First-principles data

* bare Cu(111), ordered monolayer of the thiol C7H8S (R-SH → RS* + ½ H2, R = benzyl), 4.55 molecules per nm², 2 per cell: optB88-vdW on rev-vdW-DF2 geometries (remark: not checked against measurements; noisy by about 0.05 eV) work function of the uncoated surface 5.08 eV